Calculated properties

According to HISS + transition-state theory with r²SCAN prefactors, O-vacancy defect in an a-In-Ti-O film composition of In:Ti = 5:1 (atomic) (avg. over sites) (remark: a learned potential made the glass; not checked against measurements; leaves out hops that are too fast for the theory, which lowers the mean) has a log10 of the lowest-barrier hop's rate per second (charge +2, the vacancy moves, at 400 °C) of 8.3.

At the PBEsol on r²SCAN geometries level, a gold-on-zirconium substitution in ZrB2 [P6/mmm, #191] (remark: not checked against measurements; may not be converged with the cell's size) shows a solution energy (against bulk Au and bulk Zr) of 6.61 eV.

According to r2SCAN, bromine at an interstitial site in HfN [Fm-3m, #225] (most stable site, Br takes a site of N and pushes that atom out, Br next to 4 N and 6 Hf, host N displaced off the lattice sites) has a vibrational energy ħω of Br in the fixed host (lowest of three modes) of 33 meV, a vibrational energy ħω of Br in the fixed host (middle of three modes) of 33 meV and a vibrational energy ħω of Br in the fixed host (highest of three modes) of 35 meV.

At the LAK on r²SCAN geometries level, an O atom (bonded to 2 In and 2 Ga at 1.93 to 2.21 Å) in In-Ga-O in the amorphous phase (In:Ga at. ratio 1:5) (undefected host, quenched structure no. 5) (remark: such values missed their lab check; a learned potential made the glass; the sign means little, as η is near 1) shows a quadrupole coupling C_Q of ¹⁷O of 1.72 MHz.

At the DD-RSH-CAM level, a chromium-on-tungsten substitution in 2H-WSe2 (remark: this method missed its lab check on levels) shows an emission width at 300 K (hole capture at charge -1) of 0.16 eV.

At the r²SCAN+rVV10 level, a single F adatom on Zr(0001) (remark: not checked against measurements; the slab's magnetism may be an artefact) shows an adsorption energy from the free atom (negative if bound) of -6.680 eV.

At the HISS level, a lead-on-zirconium substitution in baddeleyite (ZrO2) (total spin moment of 1 μB in the +1 charge state and 0 μB in the 0 charge state) (remark: such values missed their lab check) shows a vertical emission energy if radiative (electron capture at charge +1) of 3.93 eV.

According to PBEsol ΔSCF on r²SCAN+rVV10 geometries, a C atom (bonded to H and 2 C; one of 3 alike) of intact adsorbed aniline on hexagonal La2O3 with a bare (0001) surface (coverage 0.83 × 10¹⁴ cm⁻²) (remark: not checked against measurements; a little less sure, as it converged slowly) has a core-level C 1s binding-energy shift (relative to C bonded to H and 2 C in gaseous aniline, a mean over 3 such atoms) of -0.41 eV.